Computed values

At the PBEsol level, Ag2Te3 (Fdd2, #43) shows an E_form of 0.05 eV/atom. According to M11, CuCd2GaSe4 (Pmn21, #31) (remark: doubtful) has an optical extinction coefficient at a wavelength of 589 nm of 0.000.